Mg2Cd3S3Se2 [#160], +1.5% biaxial strain in the (0001) plane; HSE06 hybrid DFT; calculated band gap 1.95 eV